| compound | space group | functional | shear elastic modulus [GPa] | elastic modulus (E) [GPa] |
|---|---|---|---|---|
| Li3Cd2NbO6 | Fddd | r²SCAN | 46 | 120 |